First-principles data

Formula; Case; Method; Remark; Typical distance from O to the nearest O [Å]; Typical distance from O to the nearest Si [Å]; Typical distance from O to the nearest Ru [Å]; Typical distance from Si to the nearest Si [Å]; Typical distance from Si to the nearest Ru [Å]; Typical distance from Ru to the nearest Ru [Å]
amorphous Ru45Si30O25; melt-quenched; PBEsol; "its elements have begun to separate, so it may depend on the cell's size; a learned potential made the glass"; 2.56; 1.63; 3.23; 2.93; 2.36; 2.54